First-principles data

compound  case  functional  remark  result
gaseous In(AsH3)  name: (arsine)indium  binary-encounter-Bethe (BEB) theory on Hartree-Fock orbitals with an ωB97M-V threshold  not checked against measurements  maximum total electron-impact ionization cross section 10.9 Å²; position of the maximum in the electron ionisation cross-section 52 eV
gaseous AlMe(OtBu)  name: (tert-butoxo)(methyl)aluminium  binary-encounter-Bethe (BEB) theory on Hartree-Fock orbitals with an ωB97M-V threshold  not checked against measurements  maximum total electron-impact ionization cross section 18.0 Å²; position of the maximum in the electron ionisation cross-section 74 eV
gaseous MoO2Cl2(OMe2)  name: dichloro(dimethyl ether)dioxomolybdenum  binary-encounter-Bethe (BEB) theory on Hartree-Fock orbitals with an ωB97M-V threshold  not checked against measurements; Hartree-Fock's electronic state may differ from DFT's  maximum total electron-impact ionization cross section 18.4 Å²; position of the maximum in the electron ionisation cross-section 85 eV
gaseous SiHFClBr  name: bromochlorofluorosilane  binary-encounter-Bethe (BEB) theory on Hartree-Fock orbitals with an ωB97M-V threshold  not checked against measurements  maximum total electron-impact ionization cross section 10.2 Å²; position of the maximum in the electron ionisation cross-section 74 eV
gaseous ZrF(NMe2)  name: (dimethylamido)fluorozirconium  binary-encounter-Bethe (BEB) theory on Hartree-Fock orbitals with an ωB97M-V threshold  not checked against measurements; Hartree-Fock's electronic state may differ from DFT's; a ground state's spin is unsure  maximum total electron-impact ionization cross section 13.4 Å²; position of the maximum in the electron ionisation cross-section 76 eV
gaseous PhCN  name: benzonitrile  binary-encounter-Bethe (BEB) theory on Hartree-Fock orbitals with an ωB97M-V threshold  -  maximum total electron-impact ionization cross section 14.4 Å²
gaseous MnCpF  name: (cyclopentadienyl)fluoromanganese  binary-encounter-Bethe (BEB) theory on Hartree-Fock orbitals with an ωB97M-V threshold  not checked against measurements; its ionization threshold is unsure; Hartree-Fock's electronic state may differ from DFT's  maximum total electron-impact ionization cross section 14.1 Å²; position of the maximum in the electron ionisation cross-section 84 eV
gaseous Co(NMe2)  name: (dimethylamido)cobalt  binary-encounter-Bethe (BEB) theory on Hartree-Fock orbitals with an ωB97M-V threshold  not checked against measurements; its ionization threshold is unsure; Hartree-Fock's electronic state may differ from DFT's; a ground state's spin is unsure; spin-contaminated  maximum total electron-impact ionization cross section 11.4 Å²; position of the maximum in the electron ionisation cross-section 74 eV
gaseous MoFCl2  name: dichlorofluoromolybdenum  binary-encounter-Bethe (BEB) theory on Hartree-Fock orbitals with an ωB97M-V threshold  not checked against measurements; Hartree-Fock's electronic state may differ from DFT's  maximum total electron-impact ionization cross section 10.8 Å²; position of the maximum in the electron ionisation cross-section 80 eV
gaseous SnH(OH)2  name: hydridodihydroxotin  binary-encounter-Bethe (BEB) theory on Hartree-Fock orbitals with an ωB97M-V threshold  not checked against measurements  maximum total electron-impact ionization cross section 7.45 Å²; position of the maximum in the electron ionisation cross-section 78 eV
gaseous Hf(NMe2)2(OEt)  name: bis(dimethylamido)(ethoxo)hafnium  binary-encounter-Bethe (BEB) theory on Hartree-Fock orbitals with an ωB97M-V threshold  not checked against measurements; Hartree-Fock's electronic state may differ from DFT's  maximum total electron-impact ionization cross section 27.1 Å²; position of the maximum in the electron ionisation cross-section 75 eV
gaseous AlCl2(PH3)  name: dichloro(phosphine)aluminium  binary-encounter-Bethe (BEB) theory on Hartree-Fock orbitals with an ωB97M-V threshold  not checked against measurements  maximum total electron-impact ionization cross section 14.1 Å²; position of the maximum in the electron ionisation cross-section 62 eV
gaseous WO2Cl2  name: dichlorodioxotungsten  binary-encounter-Bethe (BEB) theory on Hartree-Fock orbitals with an ωB97M-V threshold  not checked against measurements; Hartree-Fock's electronic state may differ from DFT's  maximum total electron-impact ionization cross section 11.7 Å²; position of the maximum in the electron ionisation cross-section 85 eV
gaseous SeHF  name: fluorohydridoselenium  binary-encounter-Bethe (BEB) theory on Hartree-Fock orbitals with an ωB97M-V threshold  not checked against measurements  maximum total electron-impact ionization cross section 5.06 Å²; position of the maximum in the electron ionisation cross-section 77 eV
gaseous BH(OMe)2  name: dimethoxyborane  binary-encounter-Bethe (BEB) theory on Hartree-Fock orbitals with an ωB97M-V threshold  not checked against measurements  maximum total electron-impact ionization cross section 10.2 Å²; position of the maximum in the electron ionisation cross-section 86 eV
gaseous OsO2F  name: fluorodioxoosmium  binary-encounter-Bethe (BEB) theory on Hartree-Fock orbitals with an ωB97M-V threshold  not checked against measurements; its ionization threshold is unsure; Hartree-Fock's electronic state may differ from DFT's  maximum total electron-impact ionization cross section 7.31 Å²; position of the maximum in the electron ionisation cross-section 104 eV
gaseous Ru(PF3)4  name: tetrakis(trifluorophosphine)ruthenium  binary-encounter-Bethe (BEB) theory on Hartree-Fock orbitals with an ωB97M-V threshold  not checked against measurements; Hartree-Fock's electronic state may differ from DFT's  maximum total electron-impact ionization cross section 23.9 Å²; position of the maximum in the electron ionisation cross-section 112 eV
gaseous Se(NH2)2  name: diamidoselenium  binary-encounter-Bethe (BEB) theory on Hartree-Fock orbitals with an ωB97M-V threshold  not checked against measurements  maximum total electron-impact ionization cross section 9.12 Å²; position of the maximum in the electron ionisation cross-section 70 eV
gaseous InF3  name: indium trifluoride  binary-encounter-Bethe (BEB) theory on Hartree-Fock orbitals with an ωB97M-V threshold  not checked against measurements  maximum total electron-impact ionization cross section 6.44 Å²; position of the maximum in the electron ionisation cross-section 124 eV
gaseous InH(OiPr)  name: hydrido(isopropoxo)indium  binary-encounter-Bethe (BEB) theory on Hartree-Fock orbitals with an ωB97M-V threshold  not checked against measurements  maximum total electron-impact ionization cross section 13.9 Å²; position of the maximum in the electron ionisation cross-section 78 eV
gaseous Ru(PH3)  name: (phosphine)ruthenium  binary-encounter-Bethe (BEB) theory on Hartree-Fock orbitals with an ωB97M-V threshold  not checked against measurements; Hartree-Fock's electronic state may differ from DFT's; a species has a lower, rearranged form  maximum total electron-impact ionization cross section 10.3 Å²; position of the maximum in the electron ionisation cross-section 63 eV
gaseous SiCpMe2  name: (cyclopentadienyl)dimethylsilicon  binary-encounter-Bethe (BEB) theory on Hartree-Fock orbitals with an ωB97M-V threshold  not checked against measurements  maximum total electron-impact ionization cross section 20.3 Å²; position of the maximum in the electron ionisation cross-section 70 eV
gaseous GaCl2(PH3)  name: dichloro(phosphine)gallium  binary-encounter-Bethe (BEB) theory on Hartree-Fock orbitals with an ωB97M-V threshold  not checked against measurements  maximum total electron-impact ionization cross section 13.9 Å²; position of the maximum in the electron ionisation cross-section 67 eV
gaseous Mo(NtBu)2(NH2)2  name: diamidobis(tert-butylimido)molybdenum  binary-encounter-Bethe (BEB) theory on Hartree-Fock orbitals with an ωB97M-V threshold  not checked against measurements; Hartree-Fock's electronic state may differ from DFT's  maximum total electron-impact ionization cross section 34.3 Å²; position of the maximum in the electron ionisation cross-section 77 eV